DFT results

| Formula | Theory | Remark | Result |
|---|---|---|---|
| Sb in Ir at 800 °C and +0.9 GPa | Our DFT code (LDA) | positive pressure is hydrostatic tension | solute–vacancy binding energy 0.524 eV; lattice relaxation volume of the solute 4.91 Å³; attempt frequency (ν*) 2.29 THz; log₁₀[D_solute/(cm² s⁻¹)] -18.96 |
| Pt solute in Cu under −0.8 GPa at T = 380 °C | Our DFT code (LDA) | positive pressure is hydrostatic tension | solute–vacancy binding energy 0.114 eV; barrier height of the exchange jump 1.18 eV; lattice relaxation volume of the solute 4.82 Å³; log₁₀[D_solute/(cm² s⁻¹)] -21.35 |
| Sn in Cu at 360 °C and +0.6 GPa | PBEsol | positive pressure is hydrostatic tension | solute–vacancy binding energy 0.363 eV; lattice relaxation volume of the solute 10.0 Å³; attempt frequency (ν*) 3.15 THz |
| Pb impurity in Cu at 350 °C | VASP (PBE) | - | solute–vacancy binding energy 0.566 eV; barrier height of the exchange jump 0.136 eV; activation energy Q for solute diffusion 1.29 eV; log₁₀[D_solute/(cm² s⁻¹)] -12.50 |
| In solute in Cu under +1.5 GPa at T = 430 °C | VASP (PBE) | positive pressure is hydrostatic tension | solute–vacancy binding energy 0.279 eV; barrier height of the exchange jump 0.320 eV; activation energy Q for solute diffusion 1.52 eV; log₁₀[D_solute/(cm² s⁻¹)] -12.86 |
| Sb solute in Ag under −1 GPa at T = 250 °C | Our DFT code (LDA) | positive pressure is hydrostatic tension | solute–vacancy binding energy 0.406 eV; barrier height of the exchange jump 0.551 eV; lattice relaxation volume of the solute 7.70 Å³; log₁₀[D_solute/(cm² s⁻¹)] -18.08 |
| Zr impurity in Cu at 540 °C | VASP (PBE) | - | solute–vacancy binding energy 0.335 eV; lattice relaxation volume of the solute 12.9 Å³; activation energy Q for solute diffusion 1.46 eV; log₁₀[D_solute/(cm² s⁻¹)] -11.11 |
| Sb in Rh at 360 °C and +0.6 GPa | Our DFT code (LDA) | positive pressure is hydrostatic tension | solute–vacancy binding energy 0.396 eV; barrier height of the exchange jump 0.881 eV; lattice relaxation volume of the solute 5.41 Å³; log₁₀[D_solute/(cm² s⁻¹)] -28.44 |